1. MnO(SO4) (space group Pnma): r2SCAN+U atomic volume 10.8 A^3/atom
2. CsLi2UBr6 (space group C2/c): r2SCAN+U magnetization 0.088 T